Simulation summary

We ran TASK on AuCu3-type YIn3 (Pm-3m) (remark: not checked against measurements) and found that its Sharvin conductance per unit area through the (001) plane is 0.677 ×10¹⁵ S/m², its Sharvin conductance per unit area through the (110) plane is 0.674 ×10¹⁵ S/m², its Sharvin conductance per unit area through the (111) plane is 0.663 ×10¹⁵ S/m² and its ⟨G/A⟩ in the ballistic limit, averaged over all plane normals is 0.675 ×10¹⁵ S/m². When a surface Sr atom (bonded to 12 O; 1.8 Å below the surface's top heavy atom; one of 8 alike) of bare tetragonal SrTiO3(001), TiO2-ended is calculated with HSE06 ΔSCF on r²SCAN+rVV10 geometries (remark: its lab check passed, but had no case like this; the real surface's full reconstruction is left out; its calibration, in a metal, may not carry over), the vacuum-referenced Sr 3d5/2 core-level binding energy calibrated against one experimental peak is 137.73 eV. When V_Pt in orthorhombic platinum monosilicide (PtSi) (No. 62) is calculated with RPBE + defect scattering theory (remark: not checked against measurements; the crystal distorts easily, so it may depend on the cell), the direction-averaged residual resistivity per atomic percent in the dilute limit is 36.6 μΩ cm per at.%. We ran RPBE on a Si dangling bond (backed by two N and one O) near the interface of Si4O5N2 on Si(001) (4.1 Å into the amorphous Si4O5N2 from interface 1, total charge 0, reaction: Si-H + HF → Si-F + H2) (remark: one path at one site in one model; an end point may not be fully relaxed; more than one step, with one saddle converged; not checked against measurements) and found that its relative energy of the transition structure (zero: neutral passivated defect alone + gaseous HF) is 1.18 eV.